Computed values

PBEsol ΔSCF gives F6LuY [P-6] a Stokes shift of the Ce³⁺ emission of 0.67 eV.

PBEsol ΔSCF predicts that SrYSi4N7 [P63mc] has a Stokes shift of the Ce³⁺ emission of 0.62 eV.

PBEsol ΔSCF gives CaYSi4N7 [P63] a Stokes shift of the Ce³⁺ emission of 0.53 eV.

PBEsol ΔSCF gives Rb2LaBrF4 [P4/mmm] a Stokes shift of the Ce³⁺ emission of 0.13 eV and a depth of the Ce³⁺ 5d level below the conduction band minimum of 0.61 eV.

PBEsol ΔSCF gives CaF7P [P-1] a Stokes shift of the Ce³⁺ emission of 0.23 eV.

PBEsol ΔSCF gives BaBrF4La [R3m] a Stokes shift of the Ce³⁺ emission of 0.45 eV and a depth of the Ce³⁺ 5d level below the conduction band minimum of 1.12 eV.